{"compound": "half-Heusler MgCuSb", "space_group": "F-43m", "system": "-0.75% (001) biaxial strain", "method": "PBEsol", "density [g/cm³]": 5.988, "mean distance to the nearest neighbour [Å]": 2.663, "shortest distance from Mg to its first shell of neighbours [Å]": 2.663, "longest distance from Mg to its first shell of neighbours [Å]": 2.663, "strain normal to the (001) plane [%]": 0.659}
{"compound": "ZrSi4C2Ge3", "space_group": "R3m", "method": "rev-vdW-DF2", "density [g/cm³]": 4.515, "mean distance to the nearest neighbour [Å]": 2.142, "lattice constant a [Å]": 3.256, "lattice constant c [Å]": 53.55, "mean distance from the Zr site to its first shell of neighbours [Å]": 2.350}
{"compound": "Sn3PtTe8", "space_group": "P-3m1", "method": "rVV10", "density [g/cm³]": 7.031, "mean distance to the nearest neighbour [Å]": 3.001, "lattice constant a [Å]": 4.276, "lattice constant c [Å]": 23.45, "mean distance from the Te site to its 3 nearest neighbours [Å]": 3.002}
{"compound": "Hf4Si3Ge", "space_group": "Cmmm", "method": "LDA", "density [g/cm³]": 10.69, "mean distance to the nearest neighbour [Å]": 2.692, "lattice constant a [Å]": 7.692, "lattice constant b [Å]": 9.297, "lattice constant c [Å]": 3.784, "mean distance from the Hf site to its 12 nearest neighbours [Å]": 2.904}
{"compound": "spinel MnRh2O4", "system": "+1.2% (001) biaxial strain", "method": "PBEsol", "density [g/cm³]": 6.868, "mean distance to the nearest neighbour [Å]": 2.030, "shortest distance from Rh to its first shell of neighbours [Å]": 2.043, "longest distance from Rh to its first shell of neighbours [Å]": 2.051, "strain normal to the (001) plane [%]": -1.539}
{"compound": "Cu2Te", "space_group": "I4_1/amd", "method": "PBE", "density [g/cm³]": 6.756, "mean distance to the nearest neighbour [Å]": 2.514, "shortest distance from Cu to another atom [Å]": 2.514, "measured": "Cu2Te (hexagonal, P6/mmm): density 7.34 g/cm³"}
{"compound": "KRbSn2I6", "space_group": "P4/mmm", "method": "PBE", "density [g/cm³]": 3.783, "mean distance to the nearest neighbour [Å]": 3.391, "lattice constant a [Å]": 6.270, "lattice constant c [Å]": 12.54, "mean distance from the K site to its 12 nearest neighbours [Å]": 4.415}
{"compound": "AlHf2TaO8", "space_group": "I-4", "method": "r2SCAN", "density [g/cm³]": 9.198, "mean distance to the nearest neighbour [Å]": 1.893, "lattice constant a [Å]": 4.918, "lattice constant c [Å]": 10.34, "mean distance from the Al site to its 8 nearest neighbours [Å]": 2.234}
{"compound": "NaBiS2", "space_group": "P4/mmm", "method": "PBE", "density [g/cm³]": 5.272, "mean distance to the nearest neighbour [Å]": 2.779}
{"compound": "Pb3SnHf2O9", "space_group": "P4/mmm", "method": "PBEsol", "density [g/cm³]": 9.941, "mean distance to the nearest neighbour [Å]": 2.212, "lattice constant a [Å]": 4.113, "lattice constant c [Å]": 12.26, "mean distance from the Hf site to its 6 nearest neighbours [Å]": 2.057}
{"compound": "HfSi2", "space_group": "I4/mmm", "method": "r2SCAN", "density [g/cm³]": 8.163, "mean distance to the nearest neighbour [Å]": 2.669, "lattice constant a [Å]": 3.253, "lattice constant c [Å]": 9.023, "shortest distance from Hf to another atom [Å]": 2.841, "measured": "HfSi2 (orthorhombic, Cmcm): density 8.03 g/cm³ (theoretical (X-ray) density)"}
{"compound": "Hg3Zn3SeTe5", "space_group": "P3m1", "method": "r2SCAN", "density [g/cm³]": 6.766, "mean distance to the nearest neighbour [Å]": 2.678, "lattice constant a [Å]": 4.421, "lattice constant c [Å]": 21.97, "mean distance from the Se site to its 4 nearest neighbours [Å]": 2.637}
{"compound": "Na2H", "space_group": "P-3m1", "method": "LDA", "density [g/cm³]": 1.348, "mean distance to the nearest neighbour [Å]": 2.397, "lattice constant a [Å]": 3.343, "lattice constant c [Å]": 5.981, "mean distance from the Na site to its 3 nearest neighbours [Å]": 2.397}
{"compound": "TiGeO4", "space_group": "Pmmm", "method": "PBE", "density [g/cm³]": 4.978, "mean distance to the nearest neighbour [Å]": 1.930, "lattice constant a [Å]": 2.928, "lattice constant b [Å]": 6.481, "lattice constant c [Å]": 6.485, "mean distance from the Ti site to its 6 nearest neighbours [Å]": 1.960}
{"compound": "VSnS4", "space_group": "P3m1", "method": "PBE+D3(BJ)", "density [g/cm³]": 4.144, "mean distance to the nearest neighbour [Å]": 2.470, "lattice constant a [Å]": 3.473, "lattice constant c [Å]": 11.43, "mean distance from the S site to its 3 nearest neighbours [Å]": 2.470}
{"compound": "A15 Ta3Au", "space_group": "Pm-3n", "system": "+0.75% (001) biaxial strain", "method": "PBEsol", "density [g/cm³]": 17.52, "mean distance to the nearest neighbour [Å]": 2.668, "shortest distance from Au to its first shell of neighbours [Å]": 2.890, "longest distance from Au to its first shell of neighbours [Å]": 2.914, "strain normal to the (001) plane [%]": -0.400}
{"compound": "beta-AgAlO2", "system": "at 8 GPa", "method": "r2SCAN+D3(BJ)", "density [g/cm³]": 5.867, "mean distance to the nearest neighbour [Å]": 1.872, "shortest distance from Ag to another atom [Å]": 2.287}
{"compound": "CoFe", "space_group": "R-3m", "method": "PBEsol", "density [g/cm³]": 8.875, "mean distance to the nearest neighbour [Å]": 2.473, "lattice constant a [Å]": 2.480, "lattice constant c [Å]": 12.10, "shortest distance from Co to another atom [Å]": 2.473, "measured": "CoFe (phase not stated): density 8031 kg/m³"}
{"compound": "Pb2Ge2Se2TeS", "space_group": "P4/mmm", "method": "PBEsol", "density [g/cm³]": 7.045, "mean distance to the nearest neighbour [Å]": 2.871, "lattice constant a [Å]": 4.199, "lattice constant c [Å]": 11.72, "mean distance from the Ge site to its 6 nearest neighbours [Å]": 2.959}
{"compound": "K3Bi2", "space_group": "C2/c", "method": "PBEsol", "density [g/cm³]": 4.414, "mean distance to the nearest neighbour [Å]": 3.351, "lattice constant a [Å]": 9.269, "lattice constant b [Å]": 9.737, "lattice constant c [Å]": 9.218, "β of the conventional cell [°]": 104.5}
{"compound": "HgZnSiTe4", "space_group": "I-4", "method": "PBE", "density [g/cm³]": 5.702, "mean distance to the nearest neighbour [Å]": 2.616, "lattice constant a [Å]": 6.403, "lattice constant c [Å]": 11.43, "mean distance from the Te site to its 3 nearest neighbours [Å]": 2.705}
{"compound": "GeS", "space_group": "R3m", "method": "PBEsol", "density [g/cm³]": 4.496, "mean distance to the nearest neighbour [Å]": 2.553, "lattice constant a [Å]": 3.759, "lattice constant c [Å]": 9.481, "mean distance from the S site to its 6 nearest neighbours [Å]": 2.691, "measured": "GeS (amorphous): density 3.31 g/cm³ (freshly precipitated powder)"}
{"compound": "Ag3Pd3AuSb", "space_group": "Pmmm", "method": "PBEsol", "density [g/cm³]": 12.24, "mean distance to the nearest neighbour [Å]": 2.787, "lattice constant a [Å]": 3.876, "lattice constant b [Å]": 4.133, "lattice constant c [Å]": 8.146, "mean distance from the Pd site to its first shell of neighbours [Å]": 2.844}
{"compound": "MgZrO3", "space_group": "R3c", "method": "PBE", "density [g/cm³]": 4.618, "lattice constant a [Å]": 5.325}